DFT results

trigonal Hg<sub>3</sub>Zn<sub>5</sub>S<sub>7</sub>Se [P3m1, No. 156] by HLE16 => hole mass (harmonic mean over directions) 0.652 m_e
tetragonal NaLi<sub>2</sub>GaI<sub>4</sub> [I4/mmm, No. 139] by DFT-LDA => formation energy -1.26 eV/atom
Sr2Mg2SeS3 [Pmm2] by DFT (PBEsol) => hole mass (harmonic mean over directions) 0.530 m_e, shear modulus (Hill average) 27.19 GPa, Young's modulus (Hill average) 69.71 GPa, highest zone-centre vibration of the computed cell 383.4 cm⁻¹, Poisson's ratio (Hill average) 0.282, longitudinal speed of sound in a polycrystal 5.032 km/s
rhombohedral Cd<sub>4</sub>ZnSTe<sub>4</sub> [R3m, No. 160] by N12 => formation energy -0.39 eV/atom
orthorhombic YNi<sub>4</sub>Sn [Cmmm, No. 65] by MACE-MPA-0 (machine-learned potential) (remark: without LO-TO splitting) => highest zone-center phonon frequency 295 cm-1
SrPbF6 [R-3] by HSE06 hybrid DFT => calculated band gap 6.24 eV
AuMgCu2 [#123] by DFT-LDA => density of states within about 0.2 eV of the Fermi level 0.293 states/eV per atom, mean Fermi velocity 9.944 10⁵ m/s
rhombohedral Ga<sub>5</sub>PBi<sub>2</sub>Sb<sub>2</sub> [R3m, No. 160] by WC => density of states within about 0.2 eV of the Fermi level 0.079 states/eV per atom
trigonal In<sub>3</sub>NAs<sub>2</sub> [P3m1, No. 156] by SG4 => calculated band gap 0.00 eV
cubic Nb<sub>6</sub>RhAu [Pm-3, No. 200] by HSE06 hybrid DFT (remark: doubtful: it includes the strain energy of another functional's geometry) => energy of mixing from Nb3Rh and Nb3Au in the Pm-3n structure 3.446 meV/atom
CaZrCo2 [P4/mmm] by DFT-LDA => calculated band gap 0.00 eV
trigonal Ga<sub>8</sub>P<sub>4</sub>As<sub>3</sub>Sb [P3m1, No. 156] by DFT (PBEsol) (remark: without LO-TO splitting) => highest zone-center phonon frequency 369 cm-1
tetragonal CaAg<sub>2</sub>TiS<sub>4</sub> [I-4, No. 82] by HSE06 hybrid DFT => calculated band gap 2.33 eV
tetragonal MnAg<sub>2</sub>AuS<sub>4</sub> [I-42m, No. 121] by PBEsol+DMFT => largest lasting moment of a d shell in the paramagnet 2.127 μB, largest instantaneous moment of a d shell 2.732 μB
Al2AsSb [I-42d] by DFT (PBEsol) => calculated smallest direct gap 1.157 eV
Mg5CdIr4Ag2 [I4/mmm] by r2SCAN meta-GGA => calculated band gap 0.00 eV
trigonal Sc<sub>2</sub>HfIr<sub>2</sub> [P-3m1, No. 164] by SCAN => density of states within about 0.2 eV of the Fermi level 0.539 states/eV per atom
CrB-type TaB, shear strain of +1.5% between the [100] and [010] directions by DFT (PBEsol) (remark: without LO-TO splitting) => highest zone-center phonon frequency 613 cm-1
tetragonal Hf<sub>2</sub>RuZn [P4/mmm, No. 123] by PBEsol+DMFT => largest lasting moment of a d shell in the paramagnet 0.045 μB, largest instantaneous moment of a d shell 1.470 μB, mass enhancement of the quasiparticles 1.040
rhombohedral CoNi<sub>3</sub> [R-3m, No. 166] by PBEsol+DMFT => largest lasting moment of a d shell in the paramagnet 0.984 μB, largest instantaneous moment of a d shell 1.672 μB, mass enhancement of the quasiparticles 2.321
triclinic AlBr<sub>2</sub>I [P-1, No. 2], 2 GPa by HSE06+D3 => calculated smallest direct gap 4.320 eV
rhombohedral SrCaRhGa [R3m, No. 160] by r2SCAN meta-GGA => density of states within about 0.2 eV of the Fermi level 0.669 states/eV per atom, mean Fermi velocity 4.683 10⁵ m/s, Drude plasma energy (mean over directions) 4.093 eV, Drude plasma energy (in the basal plane) 4.358 eV, Drude plasma energy (along c) 3.503 eV, resistivity times mean free path, ρλ (mean over directions) 16.34 10⁻¹⁶ Ω m²
trigonal Na<sub>2</sub>NiO<sub>2</sub> [P-3m1, No. 164] by vdW-DF => formation energy -1.06 eV/atom
GaAl3N2P2 [Pm], +1.5% uniaxial strain along [001] by DFT (PBEsol) => energy relative to the unstrained cell 1.644 meV/atom, uniaxial stress, positive in tension 2.471 GPa